First-principles data

Q: What does rev-vdW-DF2 give for SiHOC(CH3)(CHC(CH3)(O))(ads) → SiOC(CH3)(CHC(CH3)(O))(ads) + H(ads) on Mo(111) (remark: this method missed its lab check; the barrier may be far too high, as the path may not begin at the reactant's lowest pose)?
A: The barrier height from the adsorbed reactant to the transition state is 0.33 eV.

Q: What does rev-vdW-DF2 give for the reaction CH* → C* + H* on Si-terminated hexagonal MoSi2(10-11) (remark: this method missed its lab check)?
A: The barrier height from the adsorbed reactant to the transition state is 1.59 eV.

Q: What does optB88-vdW//rev-vdW-DF2 give for Rh(C2H5)(PF3)2* → Rh(PF3)2* + C2H5* on Rh(111) (remark: the same calculation in rev-vdW-DF2 missed its lab check)?
A: The barrier height from the adsorbed reactant to the transition state is 0.50 eV.

Task: estimate the rev-vdW-DF2 result for the surface reaction SiHN(C(CH3)(NCH(CH3)2))(CH(CH3)2)(ads) → SiN(C(CH3)(NCH(CH3)2))(CH(CH3)2)(ads) + H(ads) on δ-Ni2Si(100) with Ni termination (lattice parameters b < a < c) (remark: this method missed its lab check; the surface itself rearranges).
Answer: barrier height from the adsorbed reactant to the transition state 0.09 eV

Task: estimate the rev-vdW-DF2 result for the reaction Ru(EtCp)2* → Ru(EtCp)* + (EtCp)* on Ru(10-15) (remark: this method missed its lab check).
Answer: barrier height from the adsorbed reactant to the transition state 0.05 eV and transition-state level on the energy profile, with the gas-phase reactant as zero -3.02 eV

Q: What does optB88-vdW//rev-vdW-DF2 give for CH3NCH* → CH3N* + CH* on W(110) (remark: the same calculation in rev-vdW-DF2 missed its lab check)?
A: The barrier height from the adsorbed reactant to the transition state is 0.53 eV.

Task: estimate the rev-vdW-DF2 result for the surface reaction Al(C2H5)Cl2(a) → AlCl2(a) + C2H5(a) over Al-terminated TiAl(110) (γ phase) (remark: this method missed its lab check; only an estimate, as no saddle converged).
Answer: barrier height from the adsorbed reactant to the transition state 0.35 eV and transition-state level on the energy profile, with the gas-phase reactant as zero -1.45 eV

Q: What does r2SCAN+rVV10//rev-vdW-DF2 give for the dissociation of adsorbed CH2NH into adsorbed CH2N and H on Mo/N-terminated β-Mo2N(001) (remark: the same calculation in rev-vdW-DF2 missed its lab check)?
A: The barrier height from the adsorbed reactant to the transition state is 1.31 eV and the transition-state level on the energy profile, with the gas-phase reactant as zero is -1.40 eV.

Q: What does optB88-vdW//rev-vdW-DF2 give for the CoSi2(111) surface reaction SiIN(C(CH3)(NCH(CH3)2))(CH(CH3)2) → iPr-amd + SiI (Si termination, all species adsorbed) (iPr-amd: N,N'-diisopropylacetamidinate) (remark: the same calculation in rev-vdW-DF2 missed its lab check)?
A: The barrier height from the adsorbed reactant to the transition state is 1.25 eV.

Task: estimate the r2SCAN+rVV10//rev-vdW-DF2 result for the reaction AlH(CH3)2Cl* → Al(CH3)2Cl* + H* on Al/Ni-terminated NiAl(110) (remark: the same calculation in rev-vdW-DF2 missed its lab check; the saddle is mainly another motion than the bond's breaking).
Answer: barrier height from the adsorbed reactant to the transition state 0.04 eV

Q: What does rev-vdW-DF2 give for SiH2Cl2(ads) → SiHCl2(ads) + H(ads) on TiSi2(111) (C54 phase, Si termination, Si precoverage 8.8 nm⁻²) (slab area 1.36 × 10⁻¹⁴ cm² per cell) (remark: this method missed its lab check on clean surfaces' barriers)?
A: The barrier height from the adsorbed reactant to the transition state is 0.89 eV, the E_a,rev (from separately adsorbed products) is 1.44 eV and the transition-state level on the energy profile, with the gas-phase reactant as zero is 0.52 eV.

Q: What does RPBE//rev-vdW-DF2 give for the reaction SiF(CH3)2* → Si(CH3)2* + F* on Ir(111)?
A: The barrier height from the adsorbed reactant to the transition state is 1.41 eV.